| formula | system | functional | remark | soft TO mode frequency for E ∥ a [cm-1] | polar soft-mode frequency ω_SM along b [cm-1] | frequency of the soft mode polarized along c [cm-1] | soft-mode dielectric strength normalised to the sum over all polar phonons (E ∥ a) | relative contribution of the soft mode to the lattice dielectric constant along b | proportion of the ionic dielectric response along c arising from the soft phonon |
|---|---|---|---|---|---|---|---|---|---|
| perovskite SrTiO3 with 3 Ba for Sr in 4 formula units | lowest arrangement found, (001) film at 0% biaxial strain, space group Pm, pseudocubic axes a ≤ b | DFT (PBEsol) | the same calculation in r2SCAN+rVV10 missed its lab check; for one orientation of the dopants; the cell is polar, so this may be a frozen ferroelectric's response; r2SCAN+rVV10 missed a lab check of how strain shifts anatase's soft mode; omits the quantum motion that keeps real SrTiO3 non-polar | 155 | 155 | 157 | 0.23 | 0.23 | 0.32 |
| perovskite SrTiO3 with 4 Ba for Sr in 8 formula units | one quasi-random cell, (001) film at -1% biaxial strain, space group P42mc, pseudocubic axes a ≤ b | DFT-LDA | the same calculation in r2SCAN+rVV10 missed its lab check; for one orientation of the dopants; the cell is polar, so this may be a frozen ferroelectric's response; r2SCAN+rVV10 missed a lab check of how strain shifts anatase's soft mode; omits the quantum motion that keeps real SrTiO3 non-polar | 100 | 100 | 106 | 0.38 | 0.38 | 0.12 |
| Ce-substituted perovskite SrTiO₃ (1 Ce on Ti sites per 4 formula units) | stress-free, space group P1, pseudocubic axes a ≤ b ≤ c | r²SCAN+rVV10 | this method missed its lab check; the cell is polar, so this may be a frozen ferroelectric's response; omits the quantum motion that keeps real SrTiO3 non-polar | 192 | 92 | 86 | 0.22 | 0.12 | 0.12 |
| rutile TiO₂–GeO₂ with (101) superlattice ordering | alternating blocks of 2 and 1 cation layers, unstressed cell, P21/c, crystallographic axes of ideal rutile | r²SCAN+rVV10 | this method missed its lab check; undoped rutile TiO2 comes out much too soft | 259 | 147 | 211 | 0.70 | 0.12 | 0.22 |
| Al-substituted rutile TiO₂ (16-f.u. supercell, 2 Al_Ti, 1 oxygen vacancy) | lowest arrangement found, (001) film at +1% biaxial strain, space group Fmm2, the ideal rutile cell's axes a ≤ b | DFT-LDA | the same calculation in r2SCAN+rVV10 missed its lab check; the rutile cell can't hold a distortion that may lower it; functionals disagree on whether it's polar; the cell is polar, so this may be a frozen ferroelectric's response; r2SCAN+rVV10 missed a lab check of how strain shifts anatase's soft mode; undoped rutile TiO2 comes out much too soft | 70 | 70 | 33 | 0.55 | 0.55 | 0.90 |
| anatase TiO₂:C (1 C_Ti per 8 f.u.) | stress-free, space group P1, the ideal anatase cell's axes a ≤ b | DFT (PBEsol) | the same calculation in r2SCAN+rVV10 missed its lab check; the cell is polar, so this may be a frozen ferroelectric's response | 232 | 115 | 273 | 0.11 | 0.11 | 0.24 |
| Y-substituted rutile TiO₂ (8-f.u. supercell, 2 Y_Ti, 1 oxygen vacancy) | lowest-energy configuration found, (110) film under +2% biaxial strain, space group Imm2, ideal rutile axes with a ≤ b | r²SCAN+rVV10 | this method missed its lab check; for one orientation of the dopants; r2SCAN+rVV10 missed a lab check of how strain shifts anatase's soft mode; undoped rutile TiO2 comes out much too soft | 172 | 172 | 93 | 0.75 | 0.75 | 0.11 |
| rutile TiO₂ supercell (16 formula units) with 1 Zr substituting for Ti | stress-free, space group Fmmm, the ideal rutile cell's axes a ≤ b | DFT-LDA | the same calculation in r2SCAN+rVV10 missed its lab check; functionals disagree on whether it's polar; undoped rutile TiO2 comes out much too soft | 52 | 52 | 53 | 0.19 | 0.19 | 0.56 |
| TiO₂ in the rutile structure | (001) thin film with 50% of the strain needed to lattice-match WO₂, I4̄ structure, referred to ideal rutile axes a ≤ b | DFT (PBEsol) | the same calculation in r2SCAN+rVV10 missed its lab check; r2SCAN+rVV10 missed a lab check of how strain shifts anatase's soft mode; undoped rutile TiO2 comes out much too soft | 116 | 116 | 136 | 0.55 | 0.55 | 0.21 |
| rutile TiO2 with 1 Sr for Ti and 2 interstitial H in 8 formula units | lowest arrangement found, stress-free, space group Cm, the ideal rutile cell's axes a ≤ b | DFT-LDA | the same calculation in r2SCAN+rVV10 missed its lab check; the rutile cell is partly reconstructed; functionals disagree on how polar it is; one mode may be slightly unstable; undoped rutile TiO2 comes out much too soft | 204 | 214 | 83 | 0.25 | 0.48 | 0.11 |
| anatase TiO₂ co-doped with 1 In and 1 V on Ti sites per 8 formula units | lowest arrangement found, stress-free, space group Cmm2, the ideal anatase cell's axes a ≤ b | r²SCAN+rVV10 | this method missed its lab check; the cell is polar, so this may be a frozen ferroelectric's response | 64 | 241 | 348 | 0.53 | 0.62 | 0.32 |
| Sr₂TiO₄ (Ruddlesden-Popper) | (001) film clamped to the lattice of SrVO3, space group I4/mmm, the ideal Ruddlesden-Popper cell's axes a ≤ b | r²SCAN+rVV10 | this method missed its lab check; r2SCAN+rVV10 missed a lab check of how strain shifts anatase's soft mode | 173 | 173 | 220 | 0.44 | 0.44 | 0.32 |
| anatase TiO₂:Sn (1 Sn_Ti per 8 f.u.) | pseudomorphic (101) layer, biaxial strain ε_∥ = 0%, P4̄2m, indexed on the ideal anatase cell | DFT (PBEsol) | the same calculation in r2SCAN+rVV10 missed its lab check; r2SCAN+rVV10 missed a lab check of how strain shifts anatase's soft mode | 114 | 114 | 294 | 0.21 | 0.21 | 0.34 |
| superlattice of alternating (110) layers of perovskite SrTiO₃ and LaScO₃ | layer thicknesses of 1 and 1 cation planes, no external stress, P21 phase, pseudocubic a ≤ b | r²SCAN+rVV10 | this method missed its lab check; the cell is polar, so this may be a frozen ferroelectric's response; omits the quantum motion that keeps real SrTiO3 non-polar | 95 | 95 | 146 | 0.23 | 0.10 | 0.38 |
| Ca-substituted perovskite BaTiO₃ (7 Ca on Ba sites per 8 formula units) | unstressed Pm structure, one quasi-random configuration, a ≤ b ≤ c in pseudocubic notation | DFT (PBEsol) | the same calculation in r2SCAN+rVV10 missed its lab check; the cell is polar, so this may be a frozen ferroelectric's response | 56 | 66 | 66 | 0.67 | 0.23 | 0.15 |
| perovskite SrTiO3 | (001) film clamped to the lattice of SrMoO3, space group Ima2, pseudocubic axes a ≤ b | DFT (PBEsol) | the same calculation in r2SCAN+rVV10 missed its lab check; the cell is polar, so this may be a frozen ferroelectric's response; r2SCAN+rVV10 missed a lab check of how strain shifts anatase's soft mode; omits the quantum motion that keeps real SrTiO3 non-polar | 45 | 45 | 58 | 0.32 | 0.32 | 0.20 |